First-principles data

Task: estimate the HSE06 result for polar orthorhombic HfO₂ (space group Pca2_1) with 6.25% of the cations replaced by Sc and 3.12% by W (0 GPa, Hf₂₉Sc₂WO₆₄ quasirandom supercell, single configuration) (remark: not checked against measurements).
Answer: bulk modulus (Voigt–Reuss–Hill average) 206 GPa and G_VRH 114 GPa

Task: estimate the HSE06 result for polar orthorhombic (Pca21) Hf0.5Zr0.5O2 with Te on 3.12% of the cation sites (stress-free, one quasi-random Zr16Hf15TeO64 cell) (remark: not checked against measurements).
Answer: bulk modulus (Voigt–Reuss–Hill average) 209 GPa and G_VRH 111 GPa

Task: estimate the HSE06 result for polar o-HfO₂ with 9.38% of the cations replaced by Ni and 4.69% of the O sites left vacant as compensation (0 GPa, Hf₂₉Ni₃O₆₁ quasirandom supercell, single configuration) (remark: not checked against measurements).
Answer: bulk modulus (Voigt–Reuss–Hill average) 195 GPa and G_VRH 89 GPa

Task: estimate the r2SCAN+rVV10 result for monoclinic (P21/c) ZrO2 with La on 12.5% of the cation sites and compensating vacancies on 3.12% of the O sites (stress-free, one quasi-random Zr28La4O62 cell) (remark: not checked against measurements).
Answer: bulk modulus (Voigt–Reuss–Hill average) 167 GPa and G_VRH 77 GPa

Task: estimate the r2SCAN+rVV10 result for tetragonal (P42/nmc) HfO2 with Ba on 3.12% of the cation sites and compensating vacancies on 1.56% of the O sites (stress-free, one quasi-random Hf31BaO63 cell) (remark: not checked against measurements; the tetragonal cell is distorted, and is tetragonal only on average).
Answer: bulk modulus (Voigt–Reuss–Hill average) 175 GPa and G_VRH 43 GPa

Q: What does LDA give for polar o-Hf₀.₅Zr₀.₅O₂ with 3.12% of the cations replaced by Mn and 1.56% of the O sites left vacant as compensation (0 GPa, Zr₁₆Hf₁₅MnO₆₃ quasirandom supercell, single configuration) (remark: not checked against measurements)?
A: The bulk modulus (Voigt–Reuss–Hill average) is 224 GPa and the G_VRH is 107 GPa.

Q: What does PBEsol give for polar orthorhombic (space group No. 29) ZrO₂ with Al on 6.25% of cation sites, compensating V_O on 1.56% and uncompensated V_O on 1.56% of O sites (0 GPa, Zr₃₀Al₂O₆₂ quasirandom supercell, single configuration) (remark: not checked against measurements; uncertain, as one strain is very soft)?
A: The bulk modulus (Voigt–Reuss–Hill average) is 191 GPa and the G_VRH is 84 GPa.

Q: What does r2SCAN+rVV10 give for the tetragonal (P42/nmc) phase of Hf₀.₅Zr₀.₅O₂ doped with Ni on 6.25% of cation sites, with 3.12% of the O sites vacant for charge compensation (0 GPa, Hf₁₅Zr₁₅Ni₂O₆₂ quasirandom supercell, single configuration) (remark: not checked against measurements; the tetragonal cell is distorted, and is tetragonal only on average)?
A: The bulk modulus (Voigt–Reuss–Hill average) is 187 GPa and the G_VRH is 56 GPa.

Q: What does PBEsol give for polar orthorhombic (Pca21) Hf0.5Zr0.5O2 with Cr on 18.8% of the cation sites and compensating vacancies on 4.69% of the O sites (stress-free, one quasi-random Hf13Zr13Cr6O61 cell) (remark: not checked against measurements; uncertain, as one strain is very soft)?
A: The bulk modulus (Voigt–Reuss–Hill average) is 158 GPa and the G_VRH is 77 GPa.

Q: What does r2SCAN+rVV10 give for polar o-Hf₀.₅Zr₀.₅O₂ with 6.25% of the cations replaced by Yb and 1.56% of the O sites left vacant as compensation (0 GPa, Hf₁₅Zr₁₅Yb₂O₆₃ quasirandom supercell, single configuration) (remark: not checked against measurements)?
A: The bulk modulus (Voigt–Reuss–Hill average) is 216 GPa and the G_VRH is 106 GPa.

Q: What does r2SCAN give for polar orthorhombic ZrO₂ whose cation sites are 6.25% Al and 6.25% Gd, with 3.12% of the O sites vacant to compensate (0 GPa, Zr₂₈Al₂Gd₂O₆₂ quasirandom supercell, single configuration) (remark: not checked against measurements; a more distorted form of the stress-free polar phase is lower)?
A: The bulk modulus (Voigt–Reuss–Hill average) is 178 GPa and the G_VRH is 80 GPa.

Task: estimate the PBEsol result for polar orthorhombic (Pca21) HfO2 with In on 12.5% of the cation sites and Nb on 12.5% of the cation sites (stress-free, one quasi-random Hf24In4Nb4O64 cell) (remark: not checked against measurements).
Answer: bulk modulus (Voigt–Reuss–Hill average) 195 GPa and G_VRH 102 GPa

Q: What does LDA give for polar orthorhombic ZrO₂ whose cation sites are 6.25% Gd and 3.12% Ti, with 1.56% of the O sites vacant to compensate (0 GPa, Zr₂₉Gd₂TiO₆₃ quasirandom supercell, single configuration) (remark: not checked against measurements; uncertain, as one strain is very soft)?
A: The bulk modulus (Voigt–Reuss–Hill average) is 221 GPa and the G_VRH is 98 GPa.

Task: estimate the r2SCAN result for polar orthorhombic (Pca21) HfO2 with Sr on 9.38% of the cation sites and compensating vacancies on 4.69% of the O sites (stress-free, one quasi-random Hf29Sr3O61 cell) (remark: not checked against measurements; the polar phase is strongly distorted; uncertain, as one strain is very soft).
Answer: bulk modulus (Voigt–Reuss–Hill average) 177 GPa and G_VRH 82 GPa

Q: What does r2SCAN+rVV10 give for polar o-Hf₀.₅Zr₀.₅O₂ with 12.5% of the cations replaced by B and 3.12% of the O sites left vacant as compensation (0 GPa, Hf₁₄Zr₁₄B₄O₆₂ quasirandom supercell, single configuration) (remark: not checked against measurements)?
A: The bulk modulus (Voigt–Reuss–Hill average) is 174 GPa and the G_VRH is 80 GPa.

Q: What does r2SCAN+rVV10 give for polar o-HfO₂ with 12.5% of the cations replaced by Dy and 3.12% of the O sites left vacant as compensation (0 GPa, Hf₂₈Dy₄O₆₂ quasirandom supercell, single configuration) (remark: not checked against measurements)?
A: The bulk modulus (Voigt–Reuss–Hill average) is 212 GPa and the G_VRH is 93 GPa.